Calculated properties

| Crystal | Space group | Method | net spin moment [μB/atom] |
|---|---|---|---|
| MnPdTe | R3m | r²SCAN | 0.00 |